Simulation summary

With HISS + one-dimensional multiphonon theory with HSE06 coupling, we obtain for the point defect N(O) in cassiterite (tin dioxide) (net spin 0 μB at charge +5 and 1 μB at charge +4) (remark: it has rearranged away from the named sites; the same atoms are lower as another defect; an unsure charge correction; from an extrapolated curve; other routes probably dominate; such values missed their lab check badly, and real capture can be far faster) a direct non-radiative multiphonon capture cross-section for electrons at 300 K, defect initially in charge state +5 of 1.7e-19 cm².
Calculations on Ca on Ga's site in β-Ga2O3 in C2/m (on the Ga site with 6 O neighbours at a mean 2.00 Å, net spin 1 μB at charge 0 and 0 μB at charge -1) with r2SCAN + one-dimensional multiphonon theory with HSE06 coupling (remark: the host also self-traps holes; from an extrapolated curve; near or past the s-wave limit, so it only shows fast capture; such values missed their lab check badly, and real capture can be far faster) yield a hole capture cross-section σ_p at 300 K via direct multiphonon emission, defect charge q = -1 before capture of 1.1e-13 cm².
With HISS + one-dimensional multiphonon theory with HSE06 coupling, we obtain for the point defect In(P) in zinc-blende indium phosphide (net spin 2 μB at charge +2 and 3 μB at charge +1) (remark: the spin is unsure; such values missed their lab check badly, and real capture can be far faster) a hole capture cross-section σ_p at 300 K via direct multiphonon emission, defect charge q = +1 before capture of 6.6e-15 cm².
Calculations on the point defect F(O) in A-lanthanum oxide (on the O site with 6 La neighbours at a mean 2.73 Å, net spin 1 μB at charge 0 and 0 μB at charge -1, in a metastable form at charge -1) with DD-r2SCAN + one-dimensional multiphonon theory with HSE06 coupling (remark: from an extrapolated curve; such values missed their lab check badly, and real capture can be far faster) yield a direct non-radiative multiphonon capture cross-section for electrons at 300 K, defect initially in charge state 0 of 2.2e-14 cm².
Calculations on the point defect Hg(Al) in α-alumina in No. 167 (net spin 0 μB at charge -1 and 1 μB at charge -2) with DD-r2SCAN + one-dimensional multiphonon theory with HSE06 coupling (remark: from an extrapolated curve; such values missed their lab check badly, and real capture can be far faster) yield a direct non-radiative multiphonon capture cross-section for electrons at 300 K, defect initially in charge state -1 of 1.5e-15 cm².
Calculations on Hg on Ti's site in rutile TiO2 in P42/mnm (net spin 0 μB at charge +2 and 1 μB at charge +1) with DD-r2SCAN + one-dimensional multiphonon theory with HSE06 coupling (remark: one charge is never the lowest (negative U); depends on the cell's size; other routes probably dominate; such values missed their lab check badly, and real capture can be far faster) yield a direct non-radiative multiphonon capture cross-section for electrons at 300 K, defect initially in charge state +2 of 6.6e-20 cm².
With HSE06 + one-dimensional multiphonon theory, we obtain for an Al(Si)-Va(N) pair in beta-silicon nitride (on the N site with 3 Si neighbours at a mean 1.73 Å, net spin 1 μB at charge +1 and 0 μB at charge 0) (remark: one charge is never the lowest (negative U); such values missed their lab check badly, and real capture can be far faster) a hole capture cross-section σ_p at 300 K via direct multiphonon emission, defect charge q = 0 before capture of 4.6e-18 cm², a hole capture cross-section σ_p at 150 K via direct multiphonon emission, defect charge q = 0 before capture of 9e-19 cm², a hole capture cross-section σ_p at 450 K via direct multiphonon emission, defect charge q = 0 before capture of 1.1e-17 cm², a C_p (300 K, direct multiphonon capture, defect charge q = 0 before capture) of 5.3e-11 cm³/s and an apparent activation energy E_σ for hole capture at charge 0, from the cross-section near 300 K of 0.06 eV.
With HSE06 + one-dimensional multiphonon theory, we obtain for a vacancy of O next to interstitial H in monoclinic HfO2 in P21/c (on the O site with 3 Hf neighbours at a mean 2.08 Å, net spin 1 μB at charge 0 and 0 μB at charge -1, in a metastable form at charge -1) (remark: one charge is never the lowest (negative U); one vibration describes it poorly; other routes probably dominate; such values missed their lab check badly, and real capture can be far faster) a direct non-radiative multiphonon capture cross-section for electrons at 300 K, defect initially in charge state 0 of 1.4e-17 cm², a direct non-radiative multiphonon capture cross-section for electrons at 150 K, defect initially in charge state 0 of 7.8e-19 cm², a direct non-radiative multiphonon capture cross-section for electrons at 450 K, defect initially in charge state 0 of 3.5e-17 cm², a direct multiphonon rate coefficient for electron capture at T = 300 K into the defect with initial charge q = 0 of 1.3e-10 cm³/s and a local Arrhenius activation energy of the electron-capture cross-section σ_n at about 300 K, trap charge 0 before capture of 0.07 eV.
Calculations on F on O's site next to interstitial F in InGaZnO4 in P2/m (with its cations ordered, on the O site with 2 Ga + 2 Zn neighbours at a mean 1.99 Å, net spin 1 μB at charge +1 and 0 μB at charge 0) with HSE06 + one-dimensional multiphonon theory (remark: from an extrapolated curve; such values missed their lab check badly, and real capture can be far faster) yield a hole capture cross-section σ_p at 300 K via direct multiphonon emission, defect charge q = 0 before capture of 9.5e-16 cm², a hole capture cross-section σ_p at 150 K via direct multiphonon emission, defect charge q = 0 before capture of 3.4e-16 cm², a hole capture cross-section σ_p at 450 K via direct multiphonon emission, defect charge q = 0 before capture of 1.6e-15 cm², a C_p (300 K, direct multiphonon capture, defect charge q = 0 before capture) of 7.7e-09 cm³/s and an apparent activation energy E_σ for hole capture at charge 0, from the cross-section near 300 K of 0.04 eV.
With DD-r2SCAN + one-dimensional multiphonon theory with HSE06 coupling, we obtain for Ca on Al's site next to interstitial H in wurtzite AlN in P63mc (net spin 1 μB at charge -1 and 0 μB at charge -2) (remark: one charge is never the lowest (negative U); the pair isn't bound at some charges; from an extrapolated curve; other routes probably dominate; depends on where the coupling is taken; such values missed their lab check badly, and real capture can be far faster) a hole capture cross-section σ_p at 300 K via direct multiphonon emission, defect charge q = -2 before capture of 1.2e-22 cm².
Calculations on Mg on Si's site next to P on C's site in 4H-SiC in P63mc (on the quasi-cubic site of C and the quasi-cubic site of Si, net spin 3 μB at charge +2 and 2 μB at charge +1) with HISS + one-dimensional multiphonon theory with HSE06 coupling (remark: the spin is unsure; such values missed their lab check badly, and real capture can be far faster) yield a hole capture cross-section σ_p at 300 K via direct multiphonon emission, defect charge q = +1 before capture of 1.6e-17 cm².
Calculations on a Va(As)-H(i) pair in zinc-blende gallium arsenide (net spin 1 μB at charge +1 and 0 μB at charge 0) with DD-r2SCAN + one-dimensional multiphonon theory with HSE06 coupling (remark: one charge is never the lowest (negative U); one vibration describes it poorly; from an extrapolated curve; such values missed their lab check badly, and real capture can be far faster) yield a hole capture cross-section σ_p at 300 K via direct multiphonon emission, defect charge q = 0 before capture of 1.2e-15 cm².
Calculations on the point defect Ru(Ga) in CuAu-I ordered InGaAs2 in No. 115 (net spin 0 μB at charge +1 and 1 μB at charge 0) with HSE06 + one-dimensional multiphonon theory (remark: such values missed their lab check badly, and real capture can be far faster) yield a hole capture cross-section σ_p at 300 K via direct multiphonon emission, defect charge q = 0 before capture of 2.2e-15 cm², a hole capture cross-section σ_p at 150 K via direct multiphonon emission, defect charge q = 0 before capture of 3.9e-16 cm², a hole capture cross-section σ_p at 450 K via direct multiphonon emission, defect charge q = 0 before capture of 4.3e-15 cm², a C_p (300 K, direct multiphonon capture, defect charge q = 0 before capture) of 3.9e-08 cm³/s and an apparent activation energy E_σ for hole capture at charge 0, from the cross-section near 300 K of 0.05 eV.
Calculations on Te on O's site in bixbyite In2O3 in Ia-3 (net spin 1 μB at charge +1 and 0 μB at charge 0) with HSE06 + one-dimensional multiphonon theory (remark: one charge is never the lowest (negative U); the host also self-traps holes; from an extrapolated curve; depends on where the coupling is taken; such values missed their lab check badly, and real capture can be far faster) yield a hole capture cross-section σ_p at 300 K via direct multiphonon emission, defect charge q = 0 before capture of 5.9e-20 cm², a hole capture cross-section σ_p at 150 K via direct multiphonon emission, defect charge q = 0 before capture of 8.1e-21 cm², a hole capture cross-section σ_p at 450 K via direct multiphonon emission, defect charge q = 0 before capture of 3.3e-19 cm², a C_p (300 K, direct multiphonon capture, defect charge q = 0 before capture) of 3.1e-13 cm³/s and an apparent activation energy E_σ for hole capture at charge 0, from the cross-section near 300 K of 0.10 eV.
With HISS + one-dimensional multiphonon theory with HSE06 coupling, we obtain for the point defect P(O) in wurtzite zinc oxide in No. 186 (net spin 1 μB at charge +4 and 0 μB at charge +3) (remark: it has rearranged away from the named sites; one charge is never the lowest (negative U); the same atoms are lower as another defect; an unsure charge correction; one vibration describes it poorly; the repulsion is overstated; such values missed their lab check badly, and real capture can be far faster) a hole capture cross-section σ_p at 300 K via direct multiphonon emission, defect charge q = +3 before capture of 6.6e-23 cm².
Calculations on a Li(Ga)-Sc(Ga) pair in wurtzite gallium nitride in No. 186 (net spin 2 μB at charge 0 and 1 μB at charge -1) with HSE06 + one-dimensional multiphonon theory (remark: the spin is unsure; the carrier changes its orbital on the way; from an extrapolated curve; near or past the s-wave limit, so it only shows fast capture; such values missed their lab check badly, and real capture can be far faster) yield a hole capture cross-section σ_p at 300 K via direct multiphonon emission, defect charge q = -1 before capture of 3.4e-13 cm², a hole capture cross-section σ_p at 150 K via direct multiphonon emission, defect charge q = -1 before capture of 6.7e-13 cm², a hole capture cross-section σ_p at 450 K via direct multiphonon emission, defect charge q = -1 before capture of 2.2e-13 cm², a C_p (300 K, direct multiphonon capture, defect charge q = -1 before capture) of 3.4e-06 cm³/s and an apparent activation energy E_σ for hole capture at charge -1, from the cross-section near 300 K of -0.03 eV.